DFT results

hexagonal SnLiP (space group P63mc) was studied in rev-vdW-DF2, where its ΔE_f equals -0.34 eV per atom. Within r2SCAN+U, Cr5F13 (space group C2/m) is found to have a magnetic moment per atom of 0.00 μB per atom.